Calculated properties

With r2SCAN+rVV10 with HSE06 band edges, we obtain for Na on As's site in monoclinic As2Se3 (P21/c) (on the 4e site with 3 Se neighbours at a mean 2.42 Å) a transition level above valence band (0/-2) of 1.20 eV and a transition level below conduction band (0/-2) of 0.80 eV. Calculations on the gas-phase dissociation InCl2(OMe) → InCl(OMe) + Cl with CCSD(T)//ωB97X-D3(BJ) (remark: not checked against measurements) yield a bond dissociation energy at 0 K of 3.72 eV. Calculations on an O atom (bonded to 2 Ga and 2 Zn; 3.47 Å from the defect) at an O vacancy (charge 0; the missing O was bonded to 1 Ga and 3 Zn; nearest metals Zn at 1.5 Å, Ga at 1.7 Å, Zn at 2.0 Å, Zn at 3.1 Å and Zn at 3.2 Å) in amorphous Ga-Zn oxide (Ga:Zn = 1:2) with HSE06 on r2SCAN geometries (remark: such values missed their lab check; a learned potential made the glass) yield a quadrupole coupling C_Q of ¹⁷O of 4.51 MHz. Calculations on Hf3Ir5B2 (P4/mbm) (r2SCAN structure) with HSE06 + Boltzmann transport with a constant mean free path (remark: the same calculation in r2SCAN missed its lab check; a component's sign depends on the scattering that is assumed; so anisotropic that a polycrystal's value can lie far from the mean; numerically unsure, as it hardly conducts in one direction) yield an ordinary weak-field Hall coefficient at 295 K (negative if electron-like) (field along a) of 0.470 ×10⁻¹⁰ m³/C, an ordinary weak-field Hall coefficient at 295 K (negative if electron-like) (field along c) of -138 ×10⁻¹⁰ m³/C and an ordinary weak-field Hall coefficient at 295 K (negative if electron-like) (averaged over directions) of -45.6 ×10⁻¹⁰ m³/C.